Computed values

| Formula | Case | Functional | Remark | q_stable at E_F = E_V(monolayer MoS₂) [e] | Equilibrium charge state (E_F at the 1L-MoS₂ CBM) [e] |
|---|---|---|---|---|---|
| O vacancy decorated with 2 H atoms in the interfacial region of amorphous Al₂O₃ on monolayer MoS₂ | 1.5 Å into the amorphous Al2O3 from interface 1 | HSE06+D3(BJ) | one site in one model; shallow levels aren't counted; the passivant doesn't stay bonded at the defect; includes a wider rearrangement of the stack | 4 | 2 |
| S vacancy decorated with 2 F atoms in the interfacial region of amorphous HfO₂ on monolayer MoS₂ | 1.5 Å into the monolayer MoS2 from interface 1 | TASK | one site in one model; shallow levels aren't counted | 0.00 | -1 |